{"formula": "Y-doped tetragonal (P42/nmc) HfO2 with Y on 6.25% of cation sites and compensating vacancies on 1.56% of O sites", "case": "clamped to the polar phase's (001) plane at -2% biaxial strain, in its own lowest orientation, one quasi-random Hf30Y2O63 cell", "xc": "GGA-PBEsol", "remark": "the same calculation in r2SCAN+rVV10 missed its lab check", "tr(ε^S)/3 (static, relative)": 40.9, "static permittivity normal to the film at fixed strain, with its fourfold axis in the film's plane": 50.6, "smallest principal component of the clamped static dielectric tensor": 21.4, "ε2^S (static, ε1^S ≤ ε2^S ≤ ε3^S, principal values)": 43.1, "highest principal static relative permittivity at constant strain": 58.3}
{"formula": "polar orthorhombic (Pca21) Hf0.5Zr0.5O2 with Ce on 9.38% of the cation sites", "case": "stress-free, one quasi-random Zr15Hf14Ce3O64 cell", "xc": "r²SCAN+rVV10", "tr(ε^S)/3 (static, relative)": 24.9, "clamped static relative permittivity along a (long axis)": 21.5, "ε22(0), electronic plus ionic, at fixed strain": 26.4, "static dielectric constant parallel to the polarization axis c at constant strain": 26.9}
{"formula": "carbon-doped ZrO2 in the polar Pca2_1 phase, C on 6.25% of cation sites", "case": "stress-free, one quasi-random Zr30C2O64 cell", "xc": "HSE", "tr(ε^S)/3 (static, relative)": 23.6, "clamped static relative permittivity along a (long axis)": 20.4, "ε22(0), electronic plus ionic, at fixed strain": 23.9, "static dielectric constant parallel to the polarization axis c at constant strain": 26.4}
{"formula": "polar orthorhombic (Pca21) Hf0.5Zr0.5O2 with Sr on 3.12% of the cation sites and compensating vacancies on 1.56% of the O sites", "case": "(001) film at -2% biaxial strain, one quasi-random Zr16Hf15SrO63 cell", "xc": "DFT-LDA", "remark": "not checked against measurements", "tr(ε^S)/3 (static, relative)": 21.9, "low-frequency dielectric constant along the growth direction at constant strain": 24.0, "direction-averaged optical permittivity": 5.29, "clamped static relative permittivity along a (long axis)": 19.0, "ε22(0), electronic plus ionic, at fixed strain": 22.6, "static dielectric constant parallel to the polarization axis c at constant strain": 24.0}
{"formula": "polar Pca2₁ Hf0.5Zr0.5O2 with cation-site fractions of 12.5% Sc and 12.5% Nb", "case": "stress-free, one quasi-random Hf12Zr12Sc4Nb4O64 cell", "xc": "r²SCAN", "tr(ε^S)/3 (static, relative)": 25.7, "clamped static relative permittivity along a (long axis)": 22.2, "ε22(0), electronic plus ionic, at fixed strain": 27.8, "static dielectric constant parallel to the polarization axis c at constant strain": 27.1}
{"formula": "La-doped m-ZrO2 (P21/c), 12.5 cat% La, with 3.12% compensating O vacancies", "case": "clamped to the polar phase's (001) plane at -2% biaxial strain, in its own lowest orientation, one quasi-random Zr28La4O62 cell", "xc": "DFT-LDA", "remark": "not checked against measurements", "tr(ε^S)/3 (static, relative)": 23.5, "static permittivity normal to the film at fixed strain, with its long axis along the film's normal and its twofold axis in the film's plane": 19.7, "direction-averaged optical permittivity": 5.23, "smallest principal component of the clamped static dielectric tensor": 18.5, "ε2^S (static, ε1^S ≤ ε2^S ≤ ε3^S, principal values)": 20.9, "highest principal static relative permittivity at constant strain": 31.0}
{"formula": "germanium-alloyed rutile TiO2 containing 3 Ge in place of Ti per 8 formula units", "case": "one quasi-random cell, stress-free, space group C2/m, the ideal rutile cell's axes a ≤ b, single domain at 0 K and fixed strain", "xc": "DFT-LDA", "remark": "the same calculation in r2SCAN+rVV10 missed its lab check; undoped rutile TiO2 comes out much too soft", "isotropic average of the static dielectric tensor": 50.1, "total (electronic + ionic) dielectric constant along a": 53.6, "static permittivity εb": 53.6, "εc(0)": 43.2}
{"formula": "monoclinic (P21/c) ZrO2 with Ba on 3.12% of the cation sites and Nb on 6.25% of the cation sites", "case": "stress-free, one quasi-random Zr29Nb2BaO64 cell", "xc": "DFT-LDA", "tr(ε^S)/3 (static, relative)": 21.0, "smallest principal component of the clamped static dielectric tensor": 16.8, "ε2^S (static, ε1^S ≤ ε2^S ≤ ε3^S, principal values)": 22.2, "highest principal static relative permittivity at constant strain": 24.0}
{"formula": "Ti-site-substituted CaTiO3 in the perovskite structure (4 Hf per 8 f.u.)", "case": "one quasi-random cell, stress-free, space group P1, pseudocubic axes a ≤ b ≤ c, single domain at 0 K and fixed strain", "xc": "GGA-PBEsol", "remark": "the same calculation in r2SCAN+rVV10 missed its lab check; the cell is polar, so this may be a frozen ferroelectric's response; r2SCAN+rVV10 overestimates undoped CaTiO3's permittivity", "isotropic average of the static dielectric tensor": 46.9, "total (electronic + ionic) dielectric constant along a": 57.5, "static permittivity εb": 43.7, "εc(0)": 39.7}
{"formula": "Ga+Ta co-substituted ZrO2 with the tetragonal P42/nmc structure (cation-site fractions: 3.12% Ga, 3.12% Ta)", "case": "stress-free, one quasi-random Zr30GaTaO64 cell", "xc": "DFT-LDA", "remark": "the same calculation in r2SCAN+rVV10 missed its lab check; linear only in small fields", "tr(ε^S)/3 (static, relative)": 45.6, "smallest principal component of the clamped static dielectric tensor": 20.9, "ε2^S (static, ε1^S ≤ ε2^S ≤ ε3^S, principal values)": 51.9, "highest principal static relative permittivity at constant strain": 64.1}
{"formula": "polar Pca2₁ Hf0.5Zr0.5O2 containing Sc on 12.5% of cation sites together with compensating O-site vacancies on 3.12% of O sites", "case": "(111) film at -2% biaxial strain, one quasi-random Hf14Zr14Sc4O62 cell", "xc": "r²SCAN", "remark": "not checked against measurements; the polar phase is strongly distorted", "tr(ε^S)/3 (static, relative)": 32.5, "low-frequency dielectric constant along the growth direction at constant strain": 33.7, "direction-averaged optical permittivity": 4.80, "clamped static relative permittivity along a (long axis)": 21.3, "ε22(0), electronic plus ionic, at fixed strain": 26.8, "static dielectric constant parallel to the polarization axis c at constant strain": 49.3}
{"formula": "Ni-doped m-HfO2 (P21/c), 9.38 cat% Ni, with 4.69% compensating O vacancies", "case": "stress-free, one quasi-random Hf29Ni3O61 cell", "xc": "r²SCAN+rVV10", "remark": "an electronic state is unsure", "tr(ε^S)/3 (static, relative)": 16.4, "smallest principal component of the clamped static dielectric tensor": 14.3, "ε2^S (static, ε1^S ≤ ε2^S ≤ ε3^S, principal values)": 17.0, "highest principal static relative permittivity at constant strain": 17.8}
{"formula": "Pb-doped m-Hf0.5Zr0.5O2 (P21/c), 3.12 cat% Pb, with 1.56% compensating O vacancies", "case": "stress-free, one quasi-random Zr16Hf15PbO63 cell", "xc": "DFT-LDA", "tr(ε^S)/3 (static, relative)": 19.1, "smallest principal component of the clamped static dielectric tensor": 15.7, "ε2^S (static, ε1^S ≤ ε2^S ≤ ε3^S, principal values)": 20.0, "highest principal static relative permittivity at constant strain": 21.5}
{"formula": "polar Pca2₁ HfO2 containing Sc on 6.25% of cation sites together with compensating O-site vacancies on 1.56% of O sites", "case": "(001) film at -3% biaxial strain, one quasi-random Hf30Sc2O63 cell", "xc": "DFT-LDA", "remark": "not checked against measurements", "tr(ε^S)/3 (static, relative)": 19.5, "low-frequency dielectric constant along the growth direction at constant strain": 21.0, "direction-averaged optical permittivity": 5.16, "clamped static relative permittivity along a (long axis)": 17.2, "ε22(0), electronic plus ionic, at fixed strain": 20.3, "static dielectric constant parallel to the polarization axis c at constant strain": 21.0}
{"formula": "Y-doped tetragonal (P42/nmc) Hf0.5Zr0.5O2 with Y on 6.25% of cation sites and compensating vacancies on 1.56% of O sites", "case": "clamped to the polar phase's (001) plane at +3% biaxial strain, in its own lowest orientation, one quasi-random Hf15Zr15Y2O63 cell", "xc": "DFT-LDA", "remark": "the same calculation in r2SCAN+rVV10 missed its lab check; the tetragonal cell is distorted, and is tetragonal only on average", "tr(ε^S)/3 (static, relative)": 31.3, "static permittivity normal to the film at fixed strain, with its fourfold axis in the film's plane": 28.6, "smallest principal component of the clamped static dielectric tensor": 18.5, "ε2^S (static, ε1^S ≤ ε2^S ≤ ε3^S, principal values)": 27.7, "highest principal static relative permittivity at constant strain": 47.7}
{"formula": "La-doped tetragonal (P42/nmc) ZrO2 with La on 6.25% of cation sites and compensating vacancies on 1.56% of O sites", "case": "clamped to the polar phase's (111) plane at +3% biaxial strain, in its own lowest orientation, one quasi-random Zr30La2O63 cell", "xc": "GGA-PBEsol", "remark": "the same calculation in r2SCAN+rVV10 missed its lab check; the tetragonal cell is distorted, and is tetragonal only on average; linear only in small fields", "tr(ε^S)/3 (static, relative)": 60.6, "static relative permittivity perpendicular to the film plane, strain held fixed, 4-fold axis inclined about 55° to the normal": 25.7, "smallest principal component of the clamped static dielectric tensor": 22.3, "ε2^S (static, ε1^S ≤ ε2^S ≤ ε3^S, principal values)": 29.6, "highest principal static relative permittivity at constant strain": 129.9}
{"formula": "polar orthorhombic (Pca21) HfO2", "case": "(001) film at +2% biaxial strain", "xc": "DFT-LDA", "remark": "not checked against measurements", "tr(ε^S)/3 (static, relative)": 23.2, "low-frequency dielectric constant along the growth direction at constant strain": 22.4, "direction-averaged optical permittivity": 5.16, "clamped static relative permittivity along a (long axis)": 20.5, "ε22(0), electronic plus ionic, at fixed strain": 26.6, "static dielectric constant parallel to the polarization axis c at constant strain": 22.4}
{"formula": "monoclinic (P21/c) Hf0.5Zr0.5O2 with Gd on 12.5% of the cation sites and compensating vacancies on 3.12% of the O sites", "case": "clamped to the polar phase's (001) plane at 0% biaxial strain, in its own lowest orientation, one quasi-random Hf14Zr14Gd4O62 cell", "xc": "r²SCAN", "remark": "not checked against measurements", "tr(ε^S)/3 (static, relative)": 18.7, "static permittivity normal to the film at fixed strain, with its long axis along the film's normal and its twofold axis in the film's plane": 16.3, "direction-averaged optical permittivity": 4.60, "smallest principal component of the clamped static dielectric tensor": 16.1, "ε2^S (static, ε1^S ≤ ε2^S ≤ ε3^S, principal values)": 19.8, "highest principal static relative permittivity at constant strain": 20.4}
{"formula": "O-deficient orthorhombic Pca2_1 Hf0.25Zr0.75O2 with uncompensated vacancies on 3.12% of the O sites", "case": "stress-free, one quasi-random Zr24Hf8O62 cell", "xc": "HSE", "remark": "not checked against measurements", "tr(ε^S)/3 (static, relative)": 23.6, "direction-averaged optical permittivity": 4.98, "clamped static relative permittivity along a (long axis)": 20.5, "ε22(0), electronic plus ionic, at fixed strain": 25.4, "static dielectric constant parallel to the polarization axis c at constant strain": 25.0}
{"formula": "rutile TiO2", "case": "(101) film strained 50% of the way to the lattice of RuO2, space group P21/c, the ideal rutile cell's axes, single domain at 0 K and fixed strain", "xc": "GGA-PBEsol", "remark": "the same calculation in r2SCAN+rVV10 missed its lab check; functionals disagree over twofold along one direction; undoped rutile TiO2 comes out much too soft", "isotropic average of the static dielectric tensor": 474, "static out-of-plane permittivity": 780, "total (electronic + ionic) dielectric constant along a": 388, "static permittivity εb": 265, "εc(0)": 770}
{"formula": "Al-doped tetragonal (P42/nmc) HfO2 with Al on 6.25% of cation sites and compensating vacancies on 1.56% of O sites", "case": "clamped to the polar phase's (111) plane at +1% biaxial strain, in its own lowest orientation, one quasi-random Hf30Al2O63 cell", "xc": "DFT-LDA", "remark": "the same calculation in r2SCAN+rVV10 missed its lab check; the tetragonal cell is distorted, and is tetragonal only on average", "tr(ε^S)/3 (static, relative)": 33.6, "static relative permittivity perpendicular to the film plane, strain held fixed, 4-fold axis inclined about 55° to the normal": 31.8, "smallest principal component of the clamped static dielectric tensor": 21.8, "ε2^S (static, ε1^S ≤ ε2^S ≤ ε3^S, principal values)": 35.4, "highest principal static relative permittivity at constant strain": 43.5}
{"formula": "Lu-doped tetragonal (P42/nmc) ZrO2 with Lu on 12.5% of cation sites and compensating vacancies on 3.12% of O sites", "case": "stress-free, one quasi-random Zr28Lu4O62 cell", "xc": "r²SCAN+rVV10", "remark": "this method missed its lab check", "tr(ε^S)/3 (static, relative)": 33.7, "smallest principal component of the clamped static dielectric tensor": 23.8, "ε2^S (static, ε1^S ≤ ε2^S ≤ ε3^S, principal values)": 38.2, "highest principal static relative permittivity at constant strain": 38.9}
{"formula": "RP Ba2ZrO4", "case": "stress-free, space group P42/ncm, the ideal Ruddlesden-Popper cell's axes a ≤ b, single domain at 0 K and fixed strain", "xc": "GGA-PBEsol", "remark": "functionals give different space groups", "isotropic average of the static dielectric tensor": 40.0, "total (electronic + ionic) dielectric constant along a": 49.5, "static permittivity εb": 49.5, "εc(0)": 20.9}
{"formula": "polar Pca2₁ HfO2 with cation-site fractions of 3.12% Sc and 3.12% Ta", "case": "stress-free, one quasi-random Hf30ScTaO64 cell", "xc": "r²SCAN+rVV10", "tr(ε^S)/3 (static, relative)": 21.3, "clamped static relative permittivity along a (long axis)": 19.0, "ε22(0), electronic plus ionic, at fixed strain": 23.1, "static dielectric constant parallel to the polarization axis c at constant strain": 21.6}